Computed values

compound & space group & functional & oxygen K-edge XANES linear dichroic signal [Mb] & BSE core-exciton binding energy of the first O K-edge peak [eV] \\
\hline
HOF & P2_12_12_1 & BSE on r2SCAN & 19.165 & 7.7 \\
(H3O)Cl & R3m & BSE on r2SCAN & 9.346 & 0.8 \\
ClOF3 & P-1 & BSE on r2SCAN & 10.349 & 5.5 \\